DFT results

When out-diffusion of carbon at the (111) face of rhodium (1.8 carbon atoms per square nanometer, reaching the best surface site from the best buried site no deeper than 2.15 Å) is calculated with rev-vdW-DF2, the overall barrier (without zero-point energy) is 0.86 eV, the zero-point correction to the barrier is -0.01 eV and the rate prefactor (300 °C) is 6.9e+12 s⁻¹.

We ran DD-r²SCAN on interstitial N (N_i) in beta-gallium oxide (spin-polarized, total moment 1 μB at charge state 0 and 0 μB at charge state -1, not the lowest-energy structure but a metastable one at charge state -1) (remark: such values missed their lab check) and found that its vertical photoionization energy (electron release from charge -1) is 2.39 eV.

When randomly placed Al atoms on Ta sites in TaN (Fm-3m) (2.9 per 100 lattice sites, or 6% of the Ta sites) is calculated with r²SCAN on PBEsol geometries (remark: the perfect host distorts too), the rough share of the projected density of states at the Fermi level (on Ta) is 87 %, the rough share of the projected density of states at the Fermi level (on N) is 13 % and the rough share of the projected density of states at the Fermi level (on Al) is 0.0 %.

When SiH4 adsorbed on Si-terminated PtSi(011) (axes b < a < c) is calculated with RPBE//rev-vdW-DF2 (remark: the same calculation in rev-vdW-DF2 missed its lab check), the adsorption energy (negative if bound) is 0.13 eV.